amorphous In-Ga-Zn oxide (In:Ga:Zn = 1:2:1), H atom (neighbours Zn at 1.71 Å (which has 3 O), Zn at 1.71 Å (3 O); nearest O at 2.83 and 2.86 Å) at an O vacancy holding two H (charge +2; as one H on metal and a hydroxyl; the missing O was bonded to 1 Ga and 3 Zn; nearest metals Zn at 1.8 Å, Zn at 1.9 Å, Zn at 2.1 Å, Ga at 2.4 Å and In at 3.4 Å) | r2SCAN meta-GGA (remark: such values missed their lab check, which had only other elements; a learned potential made the glass) | ²H quadrupole coupling C_Q (eQV_zz/h) 0.046 MHz | asymmetry η_Q of the quadrupole coupling tensor 0.75
amorphous indium-gallium oxide (1:1 In:Ga), H atom (of a hydroxyl; nearest O at 1.002 and 1.55 Å; its O has Ga at 1.88 Å (which has 4 O), Ga at 1.96 Å (6 O)) at interstitial H (charge -1; as a hydroxyl; nearest metals Ga at 2.4 Å, Ga at 2.4 Å, Ga at 2.6 Å, In at 2.9 Å and In at 3.1 Å) | r2SCAN meta-GGA (remark: such values missed their lab check, which had only other elements; a learned potential made the glass; it may ionize in a larger cell; metals trap two of the electrons, and in HSE06 such forms are almost never as stable as charge +1; includes a lasting rearrangement of the glass) | ²H quadrupole coupling C_Q (eQV_zz/h) 0.177 MHz | asymmetry η_Q of the quadrupole coupling tensor 0.11
amorphous InGaZnO4, H atom (neighbours Zn at 1.76 Å (which has 3 O), In at 1.89 Å (4 O); nearest O at 2.76 and 2.82 Å) at an O vacancy holding one H (charge +1; as H on metal; the missing O was bonded to 2 In, 1 Ga and 1 Zn; nearest metals In at 2.0 Å, Zn at 2.1 Å, Ga at 2.2 Å, In at 2.8 Å and Zn at 3.2 Å) | LAK on r²SCAN geometries (remark: such values missed their lab check, which had only other elements; a learned potential made the glass) | ²H quadrupole coupling C_Q (eQV_zz/h) 0.048 MHz | asymmetry η_Q of the quadrupole coupling tensor 0.49
amorphous InGaZnO_x (In/Ga/Zn molar ratio 2/1/1), H atom (neighbours In at 1.82 Å (which has 5 O), In at 2.07 Å (4 O); nearest O at 2.61 and 2.68 Å) at an O vacancy holding one H (charge -1; as H on metal; the missing O was bonded to 3 In and 1 Ga; nearest metals In at 1.8 Å, In at 2.4 Å, Ga at 2.6 Å, In at 3.5 Å and In at 3.6 Å) | LAK on r²SCAN geometries (remark: such values missed their lab check, which had only other elements; a learned potential made the glass; it may ionize in a larger cell; metals trap two of the electrons, and in HSE06 such forms are almost never as stable as charge +1; includes a lasting rearrangement of the glass) | ²H quadrupole coupling C_Q (eQV_zz/h) 0.044 MHz | asymmetry η_Q of the quadrupole coupling tensor 0.56
amorphous InGaZnO_x (In/Ga/Zn molar ratio 4/1/1), H atom (of a hydroxyl; nearest O at 1.012 and 1.62 Å; its O has Zn at 2.10 Å (which has 4 O), In at 2.17 Å (5 O), In at 2.27 Å (5 O)) at an O vacancy holding two H (charge +2; as one H on metal and a hydroxyl; the missing O was bonded to 3 In and 1 Zn; nearest metals Zn at 1.9 Å, In at 2.1 Å, In at 2.2 Å, In at 2.4 Å and In at 3.6 Å) | LAK on r²SCAN geometries (remark: such values missed their lab check, which had only other elements; a learned potential made the glass) | ²H quadrupole coupling C_Q (eQV_zz/h) 0.161 MHz | asymmetry η_Q of the quadrupole coupling tensor 0.04
amorphous indium-zinc oxide (1:1 In:Zn), H atom (of a hydroxyl; nearest O at 0.972 and 1.80 Å; its O has Zn at 2.11 Å (which has 5 O), In at 2.19 Å (6 O), In at 2.40 Å (6 O)) at interstitial H (charge -1; as a hydroxyl; nearest metals Zn at 2.2 Å, Zn at 2.4 Å, In at 2.6 Å, In at 2.6 Å and In at 2.7 Å) | HSE06 on r²SCAN geometries (remark: such values missed their lab check, which had only other elements; a learned potential made the glass; metals trap two of the electrons, and in HSE06 such forms are almost never as stable as charge +1; includes a lasting rearrangement of the glass) | ²H quadrupole coupling C_Q (eQV_zz/h) 0.269 MHz | asymmetry η_Q of the quadrupole coupling tensor 0.03
amorphous In-Ga-Zn oxide (In:Ga:Zn = 2:2:1), H atom (neighbours Ga at 1.58 Å (which has 4 O); nearest O at 2.68 and 2.75 Å) at interstitial H (charge -1; as H on metal; nearest metals Ga at 1.6 Å, In at 2.7 Å, Zn at 2.8 Å, In at 3.1 Å and Ga at 3.5 Å) | HSE06 on r²SCAN geometries (remark: such values missed their lab check, which had only other elements; a learned potential made the glass; usually not the lowest form at this charge; includes a lasting rearrangement of the glass) | ²H quadrupole coupling C_Q (eQV_zz/h) 0.067 MHz | asymmetry η_Q of the quadrupole coupling tensor 0.04
amorphous In-Ga oxide (In:Ga = 2:1), H atom (neighbours Ga at 1.72 Å (which has 4 O), In at 2.01 Å (4 O); nearest O at 2.48 and 2.56 Å) at an O vacancy holding one H (charge +1; as H on metal; the missing O was bonded to 1 In and 2 Ga; nearest metals Ga at 2.1 Å, Ga at 2.5 Å, In at 3.1 Å, Ga at 3.2 Å and Ga at 3.6 Å) | HSE06 on r²SCAN geometries (remark: such values missed their lab check, which had only other elements; a learned potential made the glass) | ²H quadrupole coupling C_Q (eQV_zz/h) 0.061 MHz | asymmetry η_Q of the quadrupole coupling tensor 0.18
amorphous InGaZnO_x (In/Ga/Zn molar ratio 5/1/3), H atom (of a hydroxyl; nearest O at 1.010 and 1.67 Å; its O has Ga at 1.89 Å (which has 4 O), In at 2.16 Å (6 O)) at interstitial H (charge -1; as a hydroxyl; nearest metals Ga at 2.4 Å, Ga at 2.5 Å, In at 2.6 Å, Zn at 3.0 Å and In at 3.1 Å) | HSE06 on r²SCAN geometries (remark: such values missed their lab check, which had only other elements; a learned potential made the glass; it may ionize in a larger cell; metals trap two of the electrons, and in HSE06 such forms are almost never as stable as charge +1; includes a lasting rearrangement of the glass) | ²H quadrupole coupling C_Q (eQV_zz/h) 0.171 MHz | asymmetry η_Q of the quadrupole coupling tensor 0.14
amorphous gallium-zinc oxide (1:2 Ga:Zn), H atom (neighbours Ga at 1.63 Å (which has 4 O), Zn at 1.76 Å (3 O); nearest O at 2.46 and 2.52 Å) at an O vacancy holding one H (charge -1; as H on metal; the missing O was bonded to 1 Ga and 3 Zn; nearest metals Zn at 1.5 Å, Zn at 1.6 Å, Zn at 1.8 Å, Zn at 2.0 Å and Zn at 3.3 Å) | r2SCAN meta-GGA (remark: such values missed their lab check, which had only other elements; a learned potential made the glass; metals trap two of the electrons, and in HSE06 such forms are almost never as stable as charge +1) | ²H quadrupole coupling C_Q (eQV_zz/h) 0.089 MHz | asymmetry η_Q of the quadrupole coupling tensor 0.05
amorphous indium-gallium oxide (1:5 In:Ga), H atom (of a hydroxyl; nearest O at 0.978 and 1.90 Å; its O has Ga at 1.87 Å (which has 5 O), In at 2.19 Å (5 O)) at interstitial H (charge +1; as a hydroxyl; nearest metals Ga at 2.4 Å, Ga at 2.5 Å, In at 2.7 Å, Ga at 2.8 Å and Ga at 3.0 Å) | HSE06 on r²SCAN geometries (remark: such values missed their lab check, which had only other elements; a learned potential made the glass) | ²H quadrupole coupling C_Q (eQV_zz/h) 0.257 MHz | asymmetry η_Q of the quadrupole coupling tensor 0.06
amorphous indium-zinc oxide (1:2 In:Zn), H atom (neighbours Zn at 1.61 Å (which has 3 O), Zn at 1.76 Å (3 O); nearest O at 2.76 and 2.77 Å) at an O vacancy holding one H (charge +1; as H on metal; the missing O was bonded to 1 In and 3 Zn; nearest metals Zn at 1.6 Å, Zn at 2.3 Å, In at 2.3 Å, Zn at 2.9 Å and Zn at 3.6 Å) | LAK on r²SCAN geometries (remark: such values missed their lab check, which had only other elements; a learned potential made the glass; includes a lasting rearrangement of the glass; the sign means little, as η is near 1) | ²H quadrupole coupling C_Q (eQV_zz/h) 0.049 MHz | asymmetry η_Q of the quadrupole coupling tensor 0.99